Relaxed structures from a DFT study of a neutral Bi atom on P's site in clean InP(110)

They can include metastable forms and reference structures, such as a clean host or a free molecule. Learned potentials proposed many of the starting structures, and made any amorphous part.

A slab (BiH12In54P53), relaxed in r2SCAN+rVV10 with the first 24 atoms held:
120
Lattice="12.4857 0 0 0 11.7716 0 0 0 30" pbc="T T F"
H 0 1.01 6
H 4.162 1.01 6
H 8.324 1.01 6
H 0 6.896 6
H 4.162 6.896 6
H 8.324 6.896 6
H 2.081 3.589 6.261
H 6.243 3.589 6.261
H 10.405 3.589 6.261
H 2.081 9.475 6.261
H 6.243 9.475 6.261
H 10.405 9.475 6.261
In 0 0 7.429
In 4.162 0 7.429
In 8.324 0 7.429
P 2.081 4.414 7.429
P 6.243 4.414 7.429
P 10.405 4.414 7.429
In 0 5.886 7.429
In 4.162 5.886 7.429
In 8.324 5.886 7.429
P 2.081 10.3 7.429
P 6.243 10.3 7.429
P 10.405 10.3 7.429
P 0 1.382 9.541
P 4.161 1.382 9.541
P 8.324 1.382 9.541
In 2.081 2.855 9.467
In 6.243 2.854 9.465
In 10.405 2.854 9.465
P 0 7.267 9.542
P 4.161 7.267 9.542
P 8.324 7.268 9.54
In 2.081 8.74 9.465
In 6.242 8.74 9.465
In 10.405 8.74 9.465
P 2.081 4.316 11.569
P 6.243 4.317 11.563
P 10.405 4.317 11.563
In 0.001 5.787 11.607
In 4.161 5.787 11.607
In 8.324 5.787 11.604
P 2.081 10.202 11.565
P 6.242 10.203 11.563
P 10.406 10.203 11.563
In 0.001 11.674 11.606
In 4.161 11.674 11.606
In 8.324 11.673 11.604
P 0.001 1.38 13.674
P 4.161 1.38 13.674
P 8.324 1.38 13.672
In 2.081 2.853 13.664
In 6.242 2.85 13.654
In 10.405 2.85 13.654
P 0.001 7.266 13.675
P 4.161 7.266 13.675
P 8.324 7.267 13.67
In 2.081 8.737 13.657
In 6.242 8.737 13.654
In 10.406 8.737 13.654
P 6.241 4.317 15.743
P 10.406 4.317 15.743
In 0.001 5.789 15.748
In 4.16 5.789 15.748
In 8.324 5.786 15.738
P 2.081 10.201 15.75
P 6.241 10.204 15.743
P 10.407 10.204 15.743
In 0.002 11.676 15.746
In 4.16 11.676 15.746
In 8.324 11.673 15.742
P 2.081 4.315 15.76
P 0.002 1.387 17.817
P 4.16 1.387 17.817
P 8.324 1.389 17.808
In 6.242 2.858 17.839
In 10.406 2.858 17.839
P 0.002 7.265 17.821
P 4.16 7.265 17.822
P 8.324 7.27 17.805
In 2.081 8.741 17.847
In 6.241 8.739 17.836
In 10.407 8.739 17.836
In 2.081 2.861 17.866
P 6.246 4.305 19.938
P 10.402 4.305 19.938
In 4.165 5.784 19.885
In 8.324 5.792 19.864
In 12.483 5.784 19.885
P 2.081 10.186 19.948
P 6.245 10.197 19.924
P 10.402 10.197 19.925
In 0.001 11.673 19.874
In 4.161 11.673 19.874
In 8.324 11.681 19.867
P 2.081 4.305 19.977
P 8.324 7.288 21.949
P 4.164 1.39 21.962
P 8.324 1.389 21.961
P 12.484 1.39 21.962
P 4.172 7.283 21.965
P 12.475 7.283 21.965
In 2.081 2.867 22.129
In 6.243 2.867 22.084
In 10.404 2.867 22.085
In 2.081 8.745 22.1
In 6.247 8.765 22.068
In 10.401 8.765 22.068
In 8.324 5.396 23.601
In 4.165 11.274 23.628
In 8.324 11.277 23.631
In 12.482 11.274 23.628
In 4.266 5.482 23.719
In 12.382 5.483 23.719
P 6.292 4.146 24.301
P 10.356 4.146 24.301
P 2.081 10.048 24.309
P 6.244 10.035 24.296
P 10.403 10.036 24.296
Bi 2.081 4.052 24.816

A slab (BiH12In54P53), relaxed in r2SCAN+rVV10 with the first 24 atoms held:
120
Lattice="12.4857 0 0 0 11.7716 0 0 0 30" pbc="T T F"
H 0 1.01 6
H 4.162 1.01 6
H 8.324 1.01 6
H 0 6.896 6
H 4.162 6.896 6
H 8.324 6.896 6
H 2.081 3.589 6.261
H 6.243 3.589 6.261
H 10.405 3.589 6.261
H 2.081 9.475 6.261
H 6.243 9.475 6.261
H 10.405 9.475 6.261
In 0 0 7.429
In 4.162 0 7.429
In 8.324 0 7.429
P 2.081 4.414 7.429
P 6.243 4.414 7.429
P 10.405 4.414 7.429
In 0 5.886 7.429
In 4.162 5.886 7.429
In 8.324 5.886 7.429
P 2.081 10.3 7.429
P 6.243 10.3 7.429
P 10.405 10.3 7.429
P 0 1.383 9.54
P 4.162 1.382 9.542
P 8.324 1.383 9.54
In 2.081 2.854 9.465
In 6.243 2.854 9.465
In 10.405 2.855 9.465
P 0 7.267 9.542
P 4.162 7.269 9.54
P 8.323 7.267 9.542
In 2.081 8.741 9.467
In 6.243 8.741 9.467
In 10.405 8.739 9.465
P 2.082 4.316 11.564
P 6.242 4.316 11.564
P 10.405 4.318 11.563
In 0.002 5.787 11.607
In 4.162 5.788 11.602
In 8.322 5.787 11.608
P 2.081 10.203 11.567
P 6.243 10.203 11.567
P 10.405 10.2 11.565
In -0.001 11.673 11.603
In 4.162 11.675 11.607
In 8.324 11.673 11.603
P 0 1.38 13.669
P 4.162 1.38 13.677
P 8.324 1.38 13.669
In 2.081 2.851 13.656
In 6.243 2.851 13.656
In 10.405 2.852 13.655
P 0.005 7.267 13.676
P 4.162 7.268 13.668
P 8.319 7.267 13.676
In 2.083 8.741 13.662
In 6.241 8.741 13.662
In 10.405 8.729 13.653
P 2.083 4.316 15.749
P 6.241 4.316 15.749
P 10.405 4.334 15.735
In 4.162 5.794 15.739
P 10.405 10.19 15.745
In 4.162 11.674 15.749
In 8.329 11.666 15.733
In 12.48 11.666 15.733
In 0.007 5.793 15.75
In 8.317 5.793 15.75
P 2.082 10.201 15.76
P 6.242 10.201 15.76
P 4.162 1.383 17.821
P 8.349 1.387 17.79
P 12.461 1.387 17.79
In 2.064 2.836 17.833
In 6.26 2.836 17.833
In 10.405 2.889 17.834
P 0.003 7.275 17.824
P 4.162 7.263 17.816
P 8.32 7.275 17.824
In 10.405 8.74 17.85
In 2.084 8.74 17.863
In 6.24 8.74 17.863
In 4.162 5.703 19.824
In 8.353 11.683 19.847
In 12.456 11.682 19.847
P 2.053 4.282 19.929
P 6.271 4.282 19.929
P 10.405 4.348 19.93
In 0.009 5.82 19.901
In 8.315 5.819 19.901
P 2.058 10.221 19.946
P 6.266 10.221 19.946
In 4.162 11.676 19.886
P 10.405 10.166 19.961
P 8.353 1.407 21.922
P 12.457 1.407 21.922
P 4.162 1.398 21.963
P 8.343 7.274 22.029
P 12.466 7.273 22.029
In 2.064 2.842 22.069
In 6.26 2.842 22.069
In 10.405 2.907 22.06
In 10.405 8.759 22.145
Bi 4.162 7.243 22.213
In 1.911 8.924 22.17
In 6.413 8.924 22.17
In 0.015 5.366 23.687
In 8.309 5.366 23.687
In 4.162 11.332 23.69
In 8.363 11.4 23.693
In 12.447 11.4 23.693
In 4.162 5.049 23.974
P 10.405 4.129 24.311
P 10.405 10.094 24.339
P 1.963 3.933 24.393
P 6.361 3.933 24.393
P 2.031 10.188 24.397
P 6.293 10.188 24.397

A slab (BiH12In54P53), relaxed in r2SCAN+rVV10 with the first 24 atoms held:
120
Lattice="12.4857 0 0 0 11.7716 0 0 0 30" pbc="T T F"
H 0 1.01 6
H 4.162 1.01 6
H 8.324 1.01 6
H 0 6.896 6
H 4.162 6.896 6
H 8.324 6.896 6
H 2.081 3.589 6.261
H 6.243 3.589 6.261
H 10.405 3.589 6.261
H 2.081 9.475 6.261
H 6.243 9.475 6.261
H 10.405 9.475 6.261
In 0 0 7.429
In 4.162 0 7.429
In 8.324 0 7.429
P 2.081 4.414 7.429
P 6.243 4.414 7.429
P 10.405 4.414 7.429
In 0 5.886 7.429
In 4.162 5.886 7.429
In 8.324 5.886 7.429
P 2.081 10.3 7.429
P 6.243 10.3 7.429
P 10.405 10.3 7.429
P 0 1.378 9.543
P 4.162 1.378 9.543
P 8.324 1.382 9.542
In 2.081 2.849 9.456
In 6.241 2.852 9.465
In 10.406 2.852 9.465
P 0 7.271 9.541
P 4.162 7.271 9.541
P 8.324 7.266 9.543
In 2.081 8.743 9.467
In 6.244 8.741 9.465
In 10.403 8.741 9.465
P 2.081 4.322 11.541
P 6.238 4.316 11.563
P 10.41 4.316 11.563
In 0 5.792 11.606
In 4.162 5.792 11.606
In 8.324 5.777 11.602
P 2.081 10.202 11.57
P 6.245 10.201 11.566
P 10.402 10.201 11.566
In 4.164 11.672 11.611
In 8.324 11.676 11.61
In 12.484 11.673 11.611
In 2.081 2.855 13.622
P 0.001 1.38 13.68
P 4.161 1.38 13.68
P 8.324 1.4 13.669
In 6.237 2.859 13.66
In 10.411 2.859 13.66
P 8.324 7.247 13.673
P -0.001 7.262 13.681
P 4.163 7.262 13.681
In 2.081 8.732 13.661
In 6.251 8.724 13.65
In 10.396 8.724 13.65
P 2.081 4.323 15.705
P 6.273 10.202 15.729
P 10.375 10.202 15.729
In 4.183 11.642 15.734
In 12.465 11.642 15.734
In 8.324 11.706 15.743
P 6.245 4.32 15.759
P 10.403 4.32 15.759
In 4.168 5.793 15.763
In 8.324 5.799 15.766
In 12.48 5.793 15.763
P 2.081 10.199 15.751
In 2.081 2.731 17.687
P 4.195 1.331 17.81
P 12.452 1.331 17.81
P 8.324 1.391 17.833
P 4.189 7.321 17.807
P 8.324 7.282 17.84
P 12.458 7.321 17.807
In 6.238 2.862 17.856
In 10.409 2.862 17.856
In 2.081 8.757 17.864
In 6.264 8.789 17.851
In 10.384 8.789 17.852
In 8.324 5.784 19.893
In 4.32 5.922 19.907
In 12.328 5.922 19.908
In 0.01 11.688 19.925
In 4.152 11.688 19.925
In 8.324 11.692 19.905
P 6.272 4.295 19.967
P 10.376 4.295 19.967
P 2.081 10.196 19.971
P 6.243 10.208 19.981
P 10.404 10.208 19.981
Bi 2.081 4.235 20.059
P 8.324 1.398 22.006
P 4.195 7.329 22.037
P 8.324 7.279 21.984
P 12.453 7.329 22.037
P 4.187 1.328 22.084
P 12.46 1.328 22.084
In 6.234 2.867 22.128
In 10.413 2.866 22.128
In 2.081 8.76 22.115
In 6.276 8.787 22.15
In 10.371 8.787 22.15
In 2.081 2.703 22.469
In 0.008 5.409 23.676
In 4.154 5.409 23.676
In 8.324 5.399 23.659
In 4.199 11.2 23.737
In 12.449 11.2 23.737
In 8.324 11.312 23.708
P 6.239 4.169 24.331
P 10.409 4.169 24.331
P 2.081 9.997 24.364
P 6.297 10.011 24.402
P 10.351 10.011 24.402
P 2.081 4.241 24.512

A slab (BiH12In54P53), relaxed in r2SCAN+rVV10 with the first 24 atoms held:
120
Lattice="12.4857 0 0 0 11.7716 0 0 0 30" pbc="T T F"
H 0 1.01 6
H 4.162 1.01 6
H 8.324 1.01 6
H 0 6.896 6
H 4.162 6.896 6
H 8.324 6.896 6
H 2.081 3.589 6.261
H 6.243 3.589 6.261
H 10.405 3.589 6.261
H 2.081 9.475 6.261
H 6.243 9.475 6.261
H 10.405 9.475 6.261
In 0 0 7.429
In 4.162 0 7.429
In 8.324 0 7.429
P 2.081 4.414 7.429
P 6.243 4.414 7.429
P 10.405 4.414 7.429
In 0 5.886 7.429
In 4.162 5.886 7.429
In 8.324 5.886 7.429
P 2.081 10.3 7.429
P 6.243 10.3 7.429
P 10.405 10.3 7.429
P 4.162 1.38 9.546
P 8.326 1.38 9.544
P 12.484 1.38 9.544
In 2.079 2.853 9.466
In 6.244 2.853 9.466
In 10.405 2.856 9.469
P 0.004 7.268 9.541
P 4.162 7.278 9.525
P 8.32 7.268 9.541
In 2.079 8.746 9.469
In 6.245 8.746 9.469
In 10.405 8.733 9.462
P 2.081 4.315 11.566
P 6.243 4.315 11.567
P 10.405 4.337 11.559
In 0.006 5.797 11.611
In 4.162 5.79 11.572
In 8.318 5.797 11.611
P 2.079 10.2 11.575
P 6.244 10.2 11.575
P 10.405 10.183 11.567
In 4.162 11.67 11.612
In 8.333 11.661 11.602
In 12.476 11.661 11.602
In 2.059 2.818 13.639
In 6.265 2.818 13.639
P 4.162 7.268 13.632
P 4.162 1.377 13.682
P 8.357 1.383 13.656
P 12.453 1.383 13.656
In 10.405 2.889 13.655
P -0.001 7.269 13.689
P 8.325 7.268 13.689
In 2.076 8.74 13.677
In 6.248 8.74 13.677
In 10.405 8.745 13.68
In 4.162 5.643 15.578
P 2.043 4.26 15.738
P 6.281 4.26 15.738
P 2.049 10.26 15.738
P 6.275 10.26 15.738
P 10.405 4.328 15.77
In 0.006 5.798 15.764
In 8.318 5.798 15.764
P 10.405 10.211 15.775
In 4.162 11.69 15.772
In 8.351 11.723 15.751
In 12.458 11.722 15.751
P 4.162 1.389 17.854
P 8.332 1.395 17.856
P 12.477 1.395 17.856
In 2.081 2.86 17.885
In 6.242 2.86 17.885
In 10.405 2.88 17.88
Bi 4.162 7.262 17.859
P 8.356 7.265 17.85
P 12.454 7.265 17.85
In 10.405 8.749 17.878
In 1.902 8.901 17.884
In 6.421 8.9 17.884
In 0.007 5.793 19.924
In 8.317 5.793 19.924
In 4.162 11.697 19.929
P 2.042 4.244 20.035
P 6.282 4.244 20.035
P 10.405 4.313 19.992
P 10.405 10.203 19.979
P 2.049 10.255 20.025
P 6.274 10.254 20.025
In 8.352 11.728 19.955
In 12.458 11.728 19.955
In 4.162 5.649 20.136
P 4.162 1.392 22.042
P 0.003 7.282 22.01
P 8.321 7.282 22.01
P 8.358 1.388 22.076
P 12.451 1.388 22.076
P 4.162 7.271 22.123
In 2.079 8.754 22.138
In 6.244 8.754 22.138
In 10.405 8.753 22.12
In 2.057 2.832 22.191
In 6.266 2.832 22.191
In 10.405 2.902 22.167
In 0.006 5.414 23.701
In 8.318 5.414 23.701
In 8.339 11.248 23.715
In 12.471 11.248 23.715
In 4.162 11.266 23.7
In 4.162 5.383 23.782
P 2.063 4.151 24.39
P 6.261 4.151 24.39
P 10.405 4.196 24.377
P 2.08 10.03 24.365
P 6.244 10.03 24.365
P 10.405 9.985 24.37

A slab (BiH12In54P53), relaxed in r2SCAN+rVV10 with the first 24 atoms held:
120
Lattice="12.4857 0 0 0 11.7716 0 0 0 30" pbc="T T F"
H 0 1.01 6
H 4.162 1.01 6
H 8.324 1.01 6
H 0 6.896 6
H 4.162 6.896 6
H 8.324 6.896 6
H 2.081 3.589 6.261
H 6.243 3.589 6.261
H 10.405 3.589 6.261
H 2.081 9.475 6.261
H 6.243 9.475 6.261
H 10.405 9.475 6.261
In 0 0 7.429
In 4.162 0 7.429
In 8.324 0 7.429
P 2.081 4.414 7.429
P 6.243 4.414 7.429
P 10.405 4.414 7.429
In 0 5.886 7.429
In 4.162 5.886 7.429
In 8.324 5.886 7.429
P 2.081 10.3 7.429
P 6.243 10.3 7.429
P 10.405 10.3 7.429
In 2.061 2.829 9.45
In 6.263 2.829 9.449
P 4.162 1.381 9.544
P 8.351 1.387 9.531
P 12.458 1.387 9.531
In 10.405 2.883 9.475
P 4.162 7.277 9.52
P 8.327 7.268 9.549
P 12.482 7.268 9.549
In 2.072 8.746 9.478
In 6.252 8.746 9.478
In 10.405 8.752 9.479
In 4.162 5.651 11.46
P 2.043 4.264 11.557
P 6.281 4.264 11.557
P 10.405 4.329 11.589
In 0.005 5.8 11.623
In 8.319 5.8 11.622
P 10.405 10.207 11.591
P 2.049 10.26 11.551
P 6.275 10.26 11.551
In 4.162 11.689 11.626
In 8.352 11.718 11.614
In 12.458 11.718 11.614
P 4.162 1.381 13.708
P 8.333 1.389 13.714
P 12.476 1.389 13.714
In 2.081 2.851 13.694
In 6.243 2.851 13.694
In 10.405 2.875 13.693
Bi 4.162 7.26 13.738
P 8.356 7.26 13.71
P 12.454 7.26 13.71
In 10.405 8.743 13.692
In 1.903 8.893 13.691
In 6.421 8.894 13.691
P 2.044 4.257 15.835
P 6.279 4.257 15.835
P 10.405 4.326 15.798
In 0.007 5.795 15.798
In 8.317 5.795 15.798
P 10.405 10.209 15.791
P 2.048 10.26 15.832
P 6.276 10.26 15.832
In 4.162 11.688 15.792
In 8.352 11.722 15.821
In 12.457 11.722 15.821
In 4.162 5.642 16.011
P 4.162 1.377 17.883
P 8.357 1.384 17.915
P 12.452 1.384 17.915
In 2.059 2.822 17.939
In 6.264 2.822 17.939
In 10.404 2.893 17.919
P 0 7.27 17.872
P 8.324 7.27 17.872
In 2.076 8.744 17.898
In 6.247 8.744 17.898
In 10.405 8.747 17.891
P 4.162 7.269 17.956
In 0.007 5.798 19.945
In 8.317 5.798 19.945
In 4.162 11.664 19.942
P 2.081 4.304 20.017
P 6.242 4.304 20.017
P 10.405 4.327 20.018
In 4.162 5.794 20.013
P 2.08 10.181 20.01
P 6.244 10.181 20.01
P 10.405 10.162 20.013
In 8.334 11.654 19.957
In 12.476 11.654 19.957
P 4.162 1.387 22.031
P 8.328 1.384 22.04
P 12.482 1.384 22.04
P 0.006 7.27 22.047
P 8.318 7.27 22.047
P 4.162 7.273 22.103
In 2.078 2.857 22.158
In 6.245 2.857 22.158
In 10.405 2.863 22.151
In 10.405 8.734 22.166
In 2.081 8.751 22.167
In 6.243 8.751 22.167
In 0.003 5.378 23.711
In 4.162 5.368 23.748
In 8.321 5.378 23.711
In 4.162 11.279 23.708
In 8.328 11.275 23.714
In 12.482 11.274 23.713
P 2.074 4.129 24.385
P 6.25 4.129 24.385
P 10.405 4.144 24.373
P 2.081 10.046 24.38
P 6.243 10.046 24.38
P 10.405 10.031 24.377
